Crystal & Symmetry & Case & Method & Remark & Result \\
\hline
MgSc$_2$HfN$_4$ & P2/m & - & PBEsol & - & density of states within about 0.2 eV of the Fermi level 0.042 states/eV per atom; shear modulus (Hill average) 160.5 GPa; Young's modulus (Hill average) 383.8 GPa; Poisson's ratio (Hill average) 0.196; longitudinal speed of sound in a polycrystal 8.058 km/s; transverse speed of sound in a polycrystal 4.955 km/s \\
MgYPdRh & F-43m & on the lattice of MgYPdAg & LDA+SOC & - & density of states within about 0.2 eV of the Fermi level 0.498 states/eV per atom; mean Fermi velocity 4.608 10⁵ m/s \\
ZnSn & Pm$\bar{3}$m & - & LDA+SOC & - & density of states within about 0.2 eV of the Fermi level 0.461 states/eV per atom; mean Fermi velocity 13.00 10⁵ m/s \\
BaMg$_2$Cu$_2$ & I4/mmm & +0.75% uniaxial strain along [001] & SG4 & - & density of states within about 0.2 eV of the Fermi level 0.575 states/eV per atom; energy relative to the unstrained cell 0.080 meV/atom; uniaxial stress, positive in tension 0.278 GPa \\
Rb$_3$ZnF$_6$ & P$\bar{1}$ & - & vdW-DF-C09 & - & density of states within about 0.2 eV of the Fermi level 0.892 states/eV per atom \\
BaGa2 & I41/amd & - & HSE06 & - & density of states within about 0.2 eV of the Fermi level 0.806 states/eV per atom \\
B$_5$N$_2$P$_2$Sb & R3m & - & PBEsol & doubtful & density of states within about 0.2 eV of the Fermi level 0.135 states/eV per atom \\
NbAu$_3$ & P4/mmm & - & vdW-DF3-opt2 & - & density of states within about 0.2 eV of the Fermi level 0.570 states/eV per atom; mean Fermi velocity 5.938 10⁵ m/s \\
BaLuPd2P2 & P-3m1 & on the lattice of BaLaPd2P2 & LDA & - & density of states within about 0.2 eV of the Fermi level 0.235 states/eV per atom \\
ZrMoSe$_3$Te & P3m1 & +1% biaxial strain in the (0001) plane & r2SCAN+rVV10 & - & density of states within about 0.2 eV of the Fermi level 0.296 states/eV per atom; energy relative to the unstrained cell 1.425 meV/atom; mean in-plane stress, positive in tension 1.019 GPa \\
Ti3Si5 & P-62m & on the lattice of Sc3Si5 & LAK & - & density of states within about 0.2 eV of the Fermi level 0.716 states/eV per atom \\
SnSeTe & P$\bar{3}$m1 & -1.5% biaxial strain in the (0001) plane & LDA & - & density of states within about 0.2 eV of the Fermi level 0.551 states/eV per atom; energy relative to the unstrained cell 1.127 meV/atom; mean in-plane stress, positive in tension -0.396 GPa \\
WAgGa & P4/nmm & - & PBEsol & - & density of states within about 0.2 eV of the Fermi level 0.306 states/eV per atom; shear modulus (Hill average) 56.58 GPa; Young's modulus (Hill average) 151.2 GPa; elastic constant C11 249.8 GPa; elastic constant C12 129.3 GPa; elastic constant C13 119.0 GPa \\
Nb$_2$Al$_3$ & P4/m & on the lattice of Zr2Al3 & r2SCAN & - & density of states within about 0.2 eV of the Fermi level 0.525 states/eV per atom \\
InScCu$_2$O$_2$Te$_2$ & P4mm & - & r2SCAN & - & density of states within about 0.2 eV of the Fermi level 0.238 states/eV per atom \\
BaZrCo$_2$ & P4/mmm & - & PBEsol & - & density of states within about 0.2 eV of the Fermi level 0.848 states/eV per atom; mean Fermi velocity 2.038 10⁵ m/s; spin polarisation near the Fermi level -25.50 %; largest spin moment on one atom 0.306 μB \\
copper germanium sulphide (Cu$_2$GeS$_3$) & Imm2 & -1.5% uniaxial strain along [010] & vdW-DF-cx & - & density of states within about 0.2 eV of the Fermi level 0.091 states/eV per atom; energy relative to the unstrained cell 1.175 meV/atom; uniaxial stress, positive in tension -1.406 GPa \\
WRu$_3$ & I4/mmm & - & rev-vdW-DF2 & - & density of states within about 0.2 eV of the Fermi level 0.848 states/eV per atom; mean Fermi velocity 4.958 10⁵ m/s \\
PtLi$_2$In & P4/mmm & on the lattice of PtAu2In & r2SCAN & - & density of states within about 0.2 eV of the Fermi level 0.326 states/eV per atom; mean Fermi velocity 8.593 10⁵ m/s; Drude plasma energy (mean over directions) 6.617 eV; Drude plasma energy (in the basal plane) 7.035 eV; Drude plasma energy (along c) 5.688 eV; resistivity times mean free path, ρλ (mean over directions) 11.51 10⁻¹⁶ Ω m² \\
AgAl$_6$ & C2/m & - & BEEF-vdW & - & density of states within about 0.2 eV of the Fermi level 0.399 states/eV per atom \\
ZrNiCuAl & F$\bar{4}$3m & +1.5% biaxial strain in the (001) plane & TPSS & - & density of states within about 0.2 eV of the Fermi level 0.449 states/eV per atom; mean Fermi velocity 3.640 10⁵ m/s; energy relative to the unstrained cell 2.848 meV/atom; mean in-plane stress, positive in tension 2.586 GPa \\
VRu$_2$Zn & P4/mmm & - & r2SCAN & - & density of states within about 0.2 eV of the Fermi level 0.647 states/eV per atom; mean Fermi velocity 3.689 10⁵ m/s \\
Sc2Ni2Ge & Immm & +1% biaxial strain in the (010) plane & PBEsol & - & density of states within about 0.2 eV of the Fermi level 0.761 states/eV per atom; energy relative to the unstrained cell 2.097 meV/atom; mean in-plane stress, positive in tension 2.203 GPa \\
ZnAl$_2$B$_6$ & P6/mmm & on the lattice of MgAl2B6 & r2SCAN & - & density of states within about 0.2 eV of the Fermi level 0.092 states/eV per atom \\